Simulation summary

We ran r2SCAN on an additional N atom in a-Ru50Ta50 (in one cell, at the highest saddle of the easiest endless path, with nearby atoms Ta 1.97, Ta 2.00, Ta 2.04, Ru 2.19 Å away) (remark: a learned potential made the glass; no mode is imaginary here, as the unstable one also moves the host) and found that its vibrational frequency of N in the fixed host (lowest of three modes) is 41 cm⁻¹, its vibrational frequency of N in the fixed host (middle of three modes) is 498 cm⁻¹ and its vibrational frequency of N in the fixed host (highest of three modes) is 735 cm⁻¹.